orthorhombic Al₂Be₂O₅ (space group P222₁) / r²SCAN / density: 1.53 g/cm³ / cohesive energy: 5.98 eV/atom
triclinic Ca₃As₂O₆ (space group P1̄) / r²SCAN / density: 3.60 g/cm³ / energy above competing phases: -18 meV/atom / cohesive energy: 5.11 eV/atom
monoclinic Sn₃Ir₂La₄Ge₂ (space group C2/m) / r²SCAN / density: 8.46 g/cm³ / energy above competing phases: 54 meV/atom / cohesive energy: 5.17 eV/atom / states at Fermi level: 0.60 per eV per atom
tetragonal Al₅CuRe₈ (space group P4mm) / r²SCAN / density: 14.32 g/cm³ / energy above competing phases: 32 meV/atom / cohesive energy: 6.14 eV/atom / states at Fermi level: 0.34 per eV per atom
hexagonal AlTi₂Mg₃B₁₂ (space group P6mm) / r²SCAN / density: 3.33 g/cm³ / energy above competing phases: 22 meV/atom / cohesive energy: 5.60 eV/atom / states at Fermi level: 0.15 per eV per atom
trigonal AlAgSrSb₂ (space group P3m1) / HSE06 / density: 5.39 g/cm³ / energy above competing phases: 125 meV/atom
hexagonal Os₆CaSi₄ (space group P6̄m2) / r²SCAN / density: 13.63 g/cm³ / cohesive energy: 6.53 eV/atom / states at Fermi level: 0.299 per eV per atom
monoclinic PbGeS₂ (space group P2₁/c) / r²SCAN+rVV10 / density: 6.01 g/cm³ / energy above competing phases: 30 meV/atom / cohesive energy: 3.81 eV/atom
tetragonal SnGa₂ZnN₄ (space group I4̄) / r²SCAN / density: 6.37 g/cm³ / energy above competing phases: 14 meV/atom / cohesive energy: 4.05 eV/atom
rhombohedral Sn₂Cu₂Li₃Na (space group R3m) / r²SCAN / density: 5.13 g/cm³ / energy above competing phases: 57 meV/atom / cohesive energy: 2.76 eV/atom / states at Fermi level: 0.29 per eV per atom
V2O5 (space group P21/m) / r²SCAN+U+rVV10 / density: 3.54 g/cm³ / energy above competing phases: 23 meV/atom; vs measured: V2O5 (Pmmn): density = 3367 kg/m³, or 3.367 g/cm³ (298 K)
orthorhombic ordered Rb₀.₇₅Li₀.₂₅Br (space group Pmmn) / r²SCAN+rVV10 / density: 3.43 g/cm³ / energy above competing phases: 14 meV/atom / cohesive energy: 3.17 eV/atom
rhombohedral LuErTe₂ (space group R3̄m) / r²SCAN / density: 8.92 g/cm³ / energy above competing phases: 72 meV/atom / states at Fermi level: 0.55 per eV per atom
tetragonal Ru₂Re₃WTa₉ (space group I4mm) / r²SCAN / density: 17.27 g/cm³ / energy above competing phases: 19 meV/atom / cohesive energy: 8.03 eV/atom / states at Fermi level: 0.41 per eV per atom
HP-Bi₂O₃ / r²SCAN+rVV10 / density: 9.99 g/cm³ / energy above competing phases: 27 meV/atom / cohesive energy: 4.05 eV/atom; vs measured: Bi2O3 (P21/c): cohesive energy = 3.61 eV per atom (heats of formation); Bi2O3 (α, P21/c): density = 9.2 g/cm³ (directly measured density)
luzonite-type In₀.₂₅Ga₀.₇₅N / r²SCAN / density: 6.39 g/cm³ / energy above competing phases: 55 meV/atom / cohesive energy: 4.22 eV/atom